Simulation summary

* LuBi(BO3)2 (R-3): r2SCAN shifted to the HSE06 gap with spin–orbit coupling photon energy at which the direct absorption coefficient reaches 1 μm⁻¹ 4.45 eV, theoretical optical absorption onset relative to E$_{g}$ 0.12 eV, photon energy at which the direct absorption coefficient reaches 10 μm⁻¹ 4.46 eV, direct contribution to the absorption coefficient at 589 nm 0.00 per μm, ideal solar cell efficiency for a 0.5 μm thick absorber with direct absorption only 0.0 %
* NiSbAsO6 (P-31c): r2SCAN+U shifted to the HSE06 gap photon energy at which the direct absorption coefficient reaches 1 μm⁻¹ 4.42 eV, theoretical optical absorption onset relative to E$_{g}$ 0.43 eV, photon energy at which the direct absorption coefficient reaches 10 μm⁻¹ 5.24 eV, direct contribution to the absorption coefficient at 589 nm 0.00 per μm, ideal solar cell efficiency for a 0.5 μm thick absorber with direct absorption only 0.0 %
* monoclinic C$_{12}$H$_{18}$O$_{5}$ (Pc, #7): r2SCAN+rVV10 shifted to the HSE06 gap photon energy at which the direct absorption coefficient reaches 1 μm⁻¹ 4.85 eV, theoretical optical absorption onset relative to E$_{g}$ 0.15 eV, photon energy at which the direct absorption coefficient reaches 10 μm⁻¹ 4.98 eV, direct contribution to the absorption coefficient at 589 nm 0.00 per μm, ideal solar cell efficiency for a 0.5 μm thick absorber with direct absorption only 0.0 %
* rhombohedral Br6 Tl2 Zr1 (R-3, #148): r2SCAN+rVV10 shifted to the HSE06 gap photon energy at which the direct absorption coefficient reaches 1 μm⁻¹ 3.63 eV, theoretical optical absorption onset relative to E$_{g}$ 0.07 eV, photon energy at which the direct absorption coefficient reaches 10 μm⁻¹ 3.93 eV, direct contribution to the absorption coefficient at 589 nm 0.00 per μm, ideal solar cell efficiency for a 0.5 μm thick absorber with direct absorption only 0.8 %
* C12H14N2NiO4 (C2/c): r2SCAN+rVV10 shifted to the HSE06 gap photon energy at which the direct absorption coefficient reaches 1 μm⁻¹ 3.93 eV, theoretical optical absorption onset relative to E$_{g}$ 0.03 eV, photon energy at which the direct absorption coefficient reaches 10 μm⁻¹ 4.06 eV, direct contribution to the absorption coefficient at 589 nm 0.00 per μm, ideal solar cell efficiency for a 0.5 μm thick absorber with direct absorption only 0.1 %
* orthorhombic Cr1 O4 S1 (Cmcm, #63): r2SCAN+U shifted to the HSE06 gap photon energy at which the direct absorption coefficient reaches 1 μm⁻¹ 3.15 eV, theoretical optical absorption onset relative to E$_{g}$ 0.21 eV, photon energy at which the direct absorption coefficient reaches 10 μm⁻¹ 4.02 eV, direct contribution to the absorption coefficient at 589 nm 0.00 per μm, ideal solar cell efficiency for a 0.5 μm thick absorber with direct absorption only 3.3 %
* U(PO4)F2 (Pmmn): r2SCAN+rVV10 shifted to the HSE06 gap photon energy at which the direct absorption coefficient reaches 1 μm⁻¹ 5.79 eV, theoretical optical absorption onset relative to E$_{g}$ 1.66 eV, photon energy at which the direct absorption coefficient reaches 10 μm⁻¹ 5.85 eV, direct contribution to the absorption coefficient at 589 nm 0.00 per μm, ideal solar cell efficiency for a 0.5 μm thick absorber with direct absorption only 0.0 %
* monoclinic Br4 Cl1 Li1 Pb2 (C2/m, #12): r2SCAN+rVV10 shifted to the HSE06 gap photon energy at which the direct absorption coefficient reaches 1 μm⁻¹ 4.03 eV, theoretical optical absorption onset relative to E$_{g}$ 0.31 eV, photon energy at which the direct absorption coefficient reaches 10 μm⁻¹ 4.47 eV, direct contribution to the absorption coefficient at 589 nm 0.00 per μm, ideal solar cell efficiency for a 0.5 μm thick absorber with direct absorption only 0.0 %
* trigonal Ac1 Ga1 O8 P2 (P-3, #147): r2SCAN shifted to the HSE06 gap photon energy at which the direct absorption coefficient reaches 1 μm⁻¹ 7.78 eV, theoretical optical absorption onset relative to E$_{g}$ 0.60 eV, photon energy at which the direct absorption coefficient reaches 10 μm⁻¹ 8.52 eV, direct contribution to the absorption coefficient at 589 nm 0.00 per μm, ideal solar cell efficiency for a 0.5 μm thick absorber with direct absorption only 0.0 %
* Li6Gd(BO3)3 (P21/c): r2SCAN shifted to the HSE06 gap photon energy at which the direct absorption coefficient reaches 1 μm⁻¹ 6.67 eV, theoretical optical absorption onset relative to E$_{g}$ 0.22 eV, photon energy at which the direct absorption coefficient reaches 10 μm⁻¹ 8.28 eV, direct contribution to the absorption coefficient at 589 nm 0.00 per μm, ideal solar cell efficiency for a 0.5 μm thick absorber with direct absorption only 0.0 %
* C12H17NO3 (P-1): r2SCAN+rVV10 shifted to the HSE06 gap photon energy at which the direct absorption coefficient reaches 1 μm⁻¹ 6.68 eV, theoretical optical absorption onset relative to E$_{g}$ 0.57 eV, photon energy at which the direct absorption coefficient reaches 10 μm⁻¹ 7.21 eV, direct contribution to the absorption coefficient at 589 nm 0.00 per μm, ideal solar cell efficiency for a 0.5 μm thick absorber with direct absorption only 0.0 %
* monoclinic F1 Nb3 O7 (Cm, #8): r2SCAN shifted to the HSE06 gap photon energy at which the direct absorption coefficient reaches 1 μm⁻¹ 4.82 eV, theoretical optical absorption onset relative to E$_{g}$ 0.93 eV, photon energy at which the direct absorption coefficient reaches 10 μm⁻¹ 5.10 eV, direct contribution to the absorption coefficient at 589 nm 0.00 per μm, ideal solar cell efficiency for a 0.5 μm thick absorber with direct absorption only 0.0 %
* tetragonal Ba3 O6 Sc2 (I4/mmm, #139): r2SCAN shifted to the HSE06 gap photon energy at which the direct absorption coefficient reaches 1 μm⁻¹ 4.22 eV, theoretical optical absorption onset relative to E$_{g}$ 0.80 eV, photon energy at which the direct absorption coefficient reaches 10 μm⁻¹ 5.62 eV, direct contribution to the absorption coefficient at 589 nm 0.00 per μm, ideal solar cell efficiency for a 0.5 μm thick absorber with direct absorption only 0.0 %
* triclinic C$_{6}$H$_{8}$Cl$_{2}$CuN$_{4}$ (P-1, #2): r2SCAN+rVV10 shifted to the HSE06 gap photon energy at which the direct absorption coefficient reaches 1 μm⁻¹ 3.54 eV, theoretical optical absorption onset relative to E$_{g}$ 0.19 eV, photon energy at which the direct absorption coefficient reaches 10 μm⁻¹ 5.32 eV, direct contribution to the absorption coefficient at 589 nm 0.00 per μm, ideal solar cell efficiency for a 0.5 μm thick absorber with direct absorption only 0.6 %
* monoclinic Ag2 Ge1 O6 Sc2 (C2/m, #12): r2SCAN shifted to the HSE06 gap photon energy at which the direct absorption coefficient reaches 1 μm⁻¹ 4.57 eV, theoretical optical absorption onset relative to E$_{g}$ 1.24 eV, photon energy at which the direct absorption coefficient reaches 10 μm⁻¹ 5.11 eV, direct contribution to the absorption coefficient at 589 nm 0.00 per μm, ideal solar cell efficiency for a 0.5 μm thick absorber with direct absorption only 0.1 %
* Na2NpO2Cl4 (C2/m): r2SCAN shifted to the HSE06 gap photon energy at which the direct absorption coefficient reaches 1 μm⁻¹ 4.36 eV, theoretical optical absorption onset relative to E$_{g}$ 0.96 eV, photon energy at which the direct absorption coefficient reaches 10 μm⁻¹ 4.94 eV, direct contribution to the absorption coefficient at 589 nm 0.00 per μm, ideal solar cell efficiency for a 0.5 μm thick absorber with direct absorption only 0.0 %
* trigonal potassium scandium molybdate (KScMo$_{2}$O$_{8}$) (P-3m1, #164): r2SCAN shifted to the HSE06 gap photon energy at which the direct absorption coefficient reaches 1 μm⁻¹ 5.35 eV, theoretical optical absorption onset relative to E$_{g}$ 0.16 eV, photon energy at which the direct absorption coefficient reaches 10 μm⁻¹ 5.50 eV, direct contribution to the absorption coefficient at 589 nm 0.00 per μm, ideal solar cell efficiency for a 0.5 μm thick absorber with direct absorption only 0.0 %
* tetragonal Ag1 F4 Sr1 (I4$_{1}$/a, #88): r2SCAN shifted to the HSE06 gap photon energy at which the direct absorption coefficient reaches 1 μm⁻¹ 3.13 eV, theoretical optical absorption onset relative to E$_{g}$ 0.13 eV, photon energy at which the direct absorption coefficient reaches 10 μm⁻¹ 3.13 eV, direct contribution to the absorption coefficient at 589 nm 0.00 per μm, ideal solar cell efficiency for a 0.5 μm thick absorber with direct absorption only 0.8 %
* monoclinic Cm$_{2}$SBr$_{4}$ (C2/c, #15): r2SCAN+rVV10 shifted to the HSE06 gap photon energy at which the direct absorption coefficient reaches 1 μm⁻¹ 4.13 eV, theoretical optical absorption onset relative to E$_{g}$ 0.05 eV, photon energy at which the direct absorption coefficient reaches 10 μm⁻¹ 4.29 eV, direct contribution to the absorption coefficient at 589 nm 0.00 per μm, ideal solar cell efficiency for a 0.5 μm thick absorber with direct absorption only 0.0 %
* monoclinic Ba4 C4 F2 Mg1 N8 (P2$_{1}$/c, #14): r2SCAN shifted to the HSE06 gap photon energy at which the direct absorption coefficient reaches 1 μm⁻¹ 5.20 eV, theoretical optical absorption onset relative to E$_{g}$ 0.24 eV, photon energy at which the direct absorption coefficient reaches 10 μm⁻¹ 5.47 eV, direct contribution to the absorption coefficient at 589 nm 0.00 per μm, ideal solar cell efficiency for a 0.5 μm thick absorber with direct absorption only 0.0 %
* BiGaO3 (R3c): r2SCAN shifted to the HSE06 gap photon energy at which the direct absorption coefficient reaches 1 μm⁻¹ 4.47 eV, theoretical optical absorption onset relative to E$_{g}$ 0.16 eV, photon energy at which the direct absorption coefficient reaches 10 μm⁻¹ 4.61 eV, direct contribution to the absorption coefficient at 589 nm 0.00 per μm, ideal solar cell efficiency for a 0.5 μm thick absorber with direct absorption only 0.0 %
* monoclinic potassium lead chloride (KPb$_{2}$Cl$_{5}$) (P2$_{1}$/c, #14): r2SCAN+rVV10 shifted to the HSE06 gap photon energy at which the direct absorption coefficient reaches 1 μm⁻¹ 4.76 eV, theoretical optical absorption onset relative to E$_{g}$ 0.17 eV, photon energy at which the direct absorption coefficient reaches 10 μm⁻¹ 4.96 eV, direct contribution to the absorption coefficient at 589 nm 0.00 per μm, ideal solar cell efficiency for a 0.5 μm thick absorber with direct absorption only 0.0 %
* triclinic C$_{20}$H$_{13}$Br$_{2}$P (P-1, #2): r2SCAN+rVV10 shifted to the HSE06 gap photon energy at which the direct absorption coefficient reaches 1 μm⁻¹ 3.79 eV, theoretical optical absorption onset relative to E$_{g}$ 0.04 eV, photon energy at which the direct absorption coefficient reaches 10 μm⁻¹ 3.81 eV, direct contribution to the absorption coefficient at 589 nm 0.00 per μm, ideal solar cell efficiency for a 0.5 μm thick absorber with direct absorption only 0.3 %
* monoclinic C$_{9}$H$_{14}$N$_{4}$O$_{4}$ (P2$_{1}$, #4): r2SCAN+rVV10 shifted to the HSE06 gap photon energy at which the direct absorption coefficient reaches 1 μm⁻¹ 4.66 eV, theoretical optical absorption onset relative to E$_{g}$ 0.04 eV, photon energy at which the direct absorption coefficient reaches 10 μm⁻¹ 4.81 eV, direct contribution to the absorption coefficient at 589 nm 0.00 per μm, ideal solar cell efficiency for a 0.5 μm thick absorber with direct absorption only 0.0 %
* monoclinic Ca1 H1 I2 (C2/m, #12): r2SCAN shifted to the HSE06 gap with spin–orbit coupling photon energy at which the direct absorption coefficient reaches 1 μm⁻¹ 5.16 eV, theoretical optical absorption onset relative to E$_{g}$ 0.50 eV, photon energy at which the direct absorption coefficient reaches 10 μm⁻¹ 5.30 eV, direct contribution to the absorption coefficient at 589 nm 0.00 per μm, ideal solar cell efficiency for a 0.5 μm thick absorber with direct absorption only 0.0 %
* monoclinic C$_{12}$H$_{14}$CuN$_{4}$O$_{4}$ (P2$_{1}$, #4): r2SCAN+rVV10 shifted to the HSE06 gap photon energy at which the direct absorption coefficient reaches 1 μm⁻¹ 4.00 eV, theoretical optical absorption onset relative to E$_{g}$ 0.08 eV, photon energy at which the direct absorption coefficient reaches 10 μm⁻¹ 5.26 eV, direct contribution to the absorption coefficient at 589 nm 0.00 per μm, ideal solar cell efficiency for a 0.5 μm thick absorber with direct absorption only 0.0 %
* KLuNiO3 (Cmcm): r2SCAN+U shifted to the HSE06 gap photon energy at which the direct absorption coefficient reaches 1 μm⁻¹ 3.46 eV, theoretical optical absorption onset relative to E$_{g}$ 0.04 eV, photon energy at which the direct absorption coefficient reaches 10 μm⁻¹ 4.03 eV, direct contribution to the absorption coefficient at 589 nm 0.00 per μm, ideal solar cell efficiency for a 0.5 μm thick absorber with direct absorption only 1.4 %
* ZnFeGaO4 (Imma): r2SCAN+U shifted to the HSE06 gap photon energy at which the direct absorption coefficient reaches 1 μm⁻¹ 3.71 eV, theoretical optical absorption onset relative to E$_{g}$ 0.66 eV, photon energy at which the direct absorption coefficient reaches 10 μm⁻¹ 4.56 eV, direct contribution to the absorption coefficient at 589 nm 0.00 per μm, ideal solar cell efficiency for a 0.5 μm thick absorber with direct absorption only 0.7 %
* C15H14N2O3 (C2/c): r2SCAN+rVV10 shifted to the HSE06 gap photon energy at which the direct absorption coefficient reaches 1 μm⁻¹ 3.88 eV, theoretical optical absorption onset relative to E$_{g}$ 0.14 eV, photon energy at which the direct absorption coefficient reaches 10 μm⁻¹ 4.20 eV, direct contribution to the absorption coefficient at 589 nm 0.00 per μm, ideal solar cell efficiency for a 0.5 μm thick absorber with direct absorption only 0.2 %
* SrV(BO3)2 (P-1): r2SCAN+U shifted to the HSE06 gap photon energy at which the direct absorption coefficient reaches 1 μm⁻¹ 3.17 eV, theoretical optical absorption onset relative to E$_{g}$ 0.24 eV, photon energy at which the direct absorption coefficient reaches 10 μm⁻¹ 4.31 eV, direct contribution to the absorption coefficient at 589 nm 0.00 per μm, ideal solar cell efficiency for a 0.5 μm thick absorber with direct absorption only 1.1 %
* Mg2ZnO3 (Cmc21): r2SCAN shifted to the HSE06 gap photon energy at which the direct absorption coefficient reaches 1 μm⁻¹ 4.34 eV, theoretical optical absorption onset relative to E$_{g}$ 0.04 eV, photon energy at which the direct absorption coefficient reaches 10 μm⁻¹ 4.94 eV, direct contribution to the absorption coefficient at 589 nm 0.00 per μm, ideal solar cell efficiency for a 0.5 μm thick absorber with direct absorption only 0.0 %
* monoclinic As1 Ce1 O3 (P2$_{1}$/c, #14): r2SCAN+U shifted to the HSE06 gap photon energy at which the direct absorption coefficient reaches 1 μm⁻¹ 4.00 eV, theoretical optical absorption onset relative to E$_{g}$ 0.17 eV, photon energy at which the direct absorption coefficient reaches 10 μm⁻¹ 6.07 eV, direct contribution to the absorption coefficient at 589 nm 0.00 per μm, ideal solar cell efficiency for a 0.5 μm thick absorber with direct absorption only 0.0 %